formula & symmetry & case & functional & near-Fermi-level density of states (DOS, window half-width ≈ 0.4 eV) [states/eV per atom] \\
\hline
SrCu3Ge2 & P63/mmc & neutral Cu vacancy (7-fold site), 36-atom cell & HSE06 & 0.332 \\